Calculated properties

crystal; system; theory; remark; ⁷¹Ga NMR quadrupolar coupling parameter C_Q [MHz]
amorphous In-Ga-Zn oxide (In:Ga:Zn = 1:4:1); Ga atom (bonded to 5 O at 1.85 to 2.26 Å), defect-free, quenched sample 3; LAK on r2SCAN geometries; "such values missed their lab check; a learned potential made the glass"; -18.0
amorphous Ga-Zn oxide (Ga:Zn = 5:1); Ga atom (bonded to 5 O at 1.88 to 2.02 Å) (the higher in coupling of 2 such), defect-free, quenched sample 8; LAK on r2SCAN geometries; "such values missed their lab check; a learned potential made the glass"; 27.6